Simulation summary

* Se [C2/m]: DFT (PBE) (remark: doubtful: the k-mesh, or the interpolation on it, may be too coarse) mean density of states in a window of roughly ±0.2 eV centred on E<sub>F</sub> 0.149 states/eV per atom
* TaPtGe [P4/nmm]: r2SCAN+rVV10 mean density of states in a window of roughly ±0.2 eV centred on E<sub>F</sub> 0.642 states/eV per atom